Calculated properties

Within RPBE, interstitial hydrogen at the commensurate interface between C54-phase TiSi$_{2}$(001) and nitrogen-terminated TiN(111) (area per solute 1.38 nm², commensurate at 7:19 surface cells, twist angle of 4.2°, in-plane strains of -3.1% and -3.6% in TiN, lattice axes labelled a < b < c) (remark: not checked against measurements; an idealized interface, with no sites tried inside the TiN) is found to have a segregation energy from an interstitial site in bulk TiSi2 (negative if bound) (most stable site) of -0.42 eV.

zinc blende Al0.75Sc0.25N with Zn on 4.17% of the cation sites and Si on 4.17% of the cation sites (stress-free, one quasi-random Al32Sc12Si2Zn2N48 cell) was studied in r²SCAN (remark: not checked against measurements), where its lattice constant a equals 4.495 Å.

Within PBEsol on r2SCAN geometries, an extra Hf atom in amorphous Ru50Ti50 (relaxed from the largest voids, mean over sites) (remark: the same calculation in r2SCAN missed its lab check; a learned potential made the glass; single hops understate the barrier to diffusion) is found to have a barrier of the easiest single hop of 1.17 eV.

SiH$_{2}$Cl$_{2}$* → SiHCl$_{2}$* + H* on I-precovered, Si-terminated NbSi$_{2}$(10-12) (5.2 I/nm²) (surface cell area 1.53 nm²) was studied in optB88-vdW//rev-vdW-DF2 (remark: the same calculation in rev-vdW-DF2 missed its lab check on clean surfaces' barriers; the surface itself rearranges; the layer rearranges into a higher form than its reference, and a lower one may exist; the barrier may be far too high, as the top wasn't joined to the reactant; no saddle, as the path falls straight to the products), where its energy of the proposed path's top above the adsorbed reactant equals 0.51 eV.